crystal & system & theory & remark & result \\
\hline
a free-standing (001) film of 12 cation layers cut from polar orthorhombic (Pca21) ZrO2 & polar axis c, bare, faces named by its polarization as cut & LDA on r2SCAN+rVV10 geometries & not checked against measurements; the film left that phase as it relaxed, and what it became depends on the search & surface excess energy per unit area relative to the parent crystal, averaged over both sides 1.643 J/m2; relative energy ΔE referenced to monoclinic P21/c bulk 268.2 meV per cation; vacuum level difference between the polar faces (positive minus negative) -0.01 eV \\
isolated slab with 6 metal-atom layers built from bulk ferroelectric Pca21 Hf$_{0.5}$Zr$_{0.5}$O$_{2}$ in the (001) orientation & c is the polar axis, cation planes alternate between Hf and Zr, per 1×2 cell of 53 Å²: 3 × F⁻ addition on the positive surface, 3 × O-to-F exchange on the negative surface & one-shot HSE06 on r2SCAN+rVV10 orbitals and geometries & not checked against measurements; includes the effect of the field from its faces' net charge; it may have no barrier to the lower form; only metastable & excess energy normalised to surface area, averaged over both sides, taking the crystal and free HF and H$_{2}$O at 0 K as zero 0.421 J/m2; formation energy relative to bulk monoclinic P21/c and gas-phase HF and H$_{2}$O at 0 K 182.5 meV per cation \\
a free-standing (100) film of 4 cation layers cut from cubic (Fm-3m) HfO2 & bare & r2SCAN on r2SCAN+rVV10 geometries & not checked against measurements; the film left that phase as it relaxed, and what it became depends on the search & surface excess energy per unit area relative to the parent crystal, averaged over both sides 1.161 J/m2; relative energy ΔE referenced to monoclinic P21/c bulk 693.4 meV per cation; abs(E$_{vac}$(top face) − E$_{vac}$(bottom face)) 0.00 eV \\